Simulation summary

compound  symmetry  system  theory  remark  result  experimental value
Cu₆S₄SeTe  P3m1  -  DFT (PBEsol)  -  ρ 5.364 g/cm^3; mean NN distance 2.249 Å; length of lattice vector a 3.685 Å; average of the 4 shortest interatomic distances from the Cu site 2.300 Å  -
CrReCo₂P₂  Pmn2₁  -  DFT-LDA  -  electron spin polarization in an energy window around E_F 17.50 %; largest single-site spin moment (m_max) 1.611 μB  -
AlB5P6  Cm  -  SevenNet-l3i5 (machine-learned potential)  -  bulk modulus B 166 GPa  -
normal spinel CoGa₂O₄  -  +2% strain along [110], no Poisson relaxation  revPBE  -  magnetization M 0.00 Bohr magnetons per atom  -
In7As6Sb  I-4m2  -  PET-OMAD-S (machine-learned potential)  -  bulk modulus B 50 GPa  -
SbFeO3  R3c  -  DFT-LDA  not the ground state  magnetization M 0.89 Bohr magnetons per atom  -
Ga₅SbP₄As₂  Cm  -  PET-OMat-S (machine-learned potential)  -  formation energy from the elements -0.21 eV atom⁻¹  -
WNb2CrN4  P-3m1  -  DFT-LDA  not the ground state; doubtful: it includes the strain energy of another functional's geometry  formation energy from the elements -1.08 eV atom⁻¹  -
RbSr₂AsI₂  P-6m2  -  DFT (PBE)  -  C13 9.61 GPa; C33 45.00 GPa; C44 11.54 GPa  -
GaIn₅N₆  P3m1  -1.2% uniaxial deformation along [0001]  DFT (PBEsol)  -  strain energy 1.379 meV per atom; uniaxial stress (tension positive) -2.338 GPa  -
GeSb2S4  -  sheet  DFT-LDA  doubtful  CBM depth below vacuum 6.19 eV  -
ScNbO₄  Cmmm  under +6.75% shear between [001] and [100]  DFT (PBE)  -  mean NN distance 2.001 Å; smallest first-neighbour distance of scandium 2.041 Å; d_max from Sc to its first coordination shell 2.168 Å  -
TaMoS₄  P-6m2  ε_biax = -1.2% in the (0001) plane  PBE+D3(BJ)  -  length of lattice vector a 3.189 Å; c 12.03 Å; ρ 6.350 g/cm^3; mean NN distance 2.425 Å; smallest first-neighbour distance of tantalum 2.444 Å; d_max from Ta to its first coordination shell 2.444 Å  -
PtNi₄Si₁₀  Immm  -  DFT (PBE)  -  cell volume per atom 14.1 A^3/atom  -
GaN  P6₃/mmc  -  DFT-LDA  doubtful  hole effective mass (harmonic mean over directions) 1.617 mₑ  GaN (hexagonal, P63mc): hole mass 0.8 m_e (300 K)
hcp Au  -  under +1.8% shear between [1-100] and [0001]  r2SCAN meta-GGA  -  lowest zone-centre optic mode frequency (negative when imaginary) 33.83 cm-1  -